Calculated properties

* In2 O4 Sn1 in Pc, monoclinic: r2SCAN+rVV10 total magnetic moment per atom 0.00 μB per atom
* CaCu3Tc4O12 in Im-3: r2SCAN+U energy lowering due to spin noncollinearity with the structure frozen 15.0 meV per magnetic atom, E(lowest coplanar or collinear) − E(noncoplanar) 0.0 meV per magnetic atom, magnetisation μ₀M with spins free to rotate 0.09 T, net moment per magnetic atom from an unconstrained noncollinear calculation 0.24 Bohr magnetons
* VPdCuP2 in P21/m: r2SCAN+rVV10 D_calc 6.86 g/cm^3, cohesion energy 4.60 eV atom⁻¹, N(EF) 0.50 per eV per atom
* caesium iodate (CsIO3) in P2_1/m, monoclinic: r2SCANh total magnetic moment per atom 0.00 μB per atom
* Bi1 Mo1 O4 in C2/c, monoclinic: r²SCAN cell volume per atom 13.5 Å³/atom
* Al1 Fe1 H6 Li1 in P31c, trigonal: r²SCAN average E_des (full H2 desorption) 0.50 eV per molecule, total releasable H2 content by weight 6.31 %
* Ag2 Ca1 O5 Y2 in R-3m, rhombohedral: r²SCAN cell volume per atom 14.7 Å³/atom
* Li7Mn4Te8 in P3m1: r²SCAN compression modulus 36 GPa
* Ni1 Pt2 Sc1 in P4/mmm, tetragonal: r²SCAN cell volume per atom 14.8 Å³/atom
* Al1 Fe1 Y1 in Pnma, orthorhombic, double counting: fixed, bands: pbesol, kelvin: 600: PBEsol+DMFT at 600 K with a fixed double counting, paramagnetic paramagnetic DMFT band gap 0.0 eV, DMFT mass enhancement 1/Z 2.39, DMFT electronic specific heat coefficient per formula unit 19.4 mJ/(mol K²), largest screened local moment along one axis from paramagnetic DMFT 1.43 Bohr magnetons, maximum instantaneous local moment along a single axis (DMFT) 2.16 Bohr magnetons
* La3 Pt1 Rh2 in Pnma, orthorhombic: r²SCAN total magnetic moment per atom 0.00 μB per atom
* Ge1 Ho4 Rb4 Tc1 in P2_1/m, monoclinic: r²SCAN cell volume per atom 48.9 Å³/atom
* In3 La2 Li1 in Fmmm, orthorhombic: r²SCAN total magnetic moment per atom 0.10 μB per atom
* Au1 In1 Te2 in I-42m, tetragonal: r²SCAN formation energy from the elements -0.33 eV atom⁻¹
* Cu1 Mo1 S6 Te2 in P1, triclinic: r2SCAN+rVV10 cell volume per atom 24.2 Å³/atom
* Cs4 Sn1 Te4 in P-43m, cubic: r2SCAN+rVV10 total magnetic moment per atom 0.00 μB per atom